Zn<sub>2</sub>Se<sub>3</sub>O (No. 224) was studied in LDA (remark: doubtful: the cell and its end members may not have kept one structure), where its ΔE<sub>mix</sub> vs. Fm-3m ZnO<sub>2</sub> and Fm-3m ZnSe<sub>2</sub> equals 165.8 meV atom⁻¹.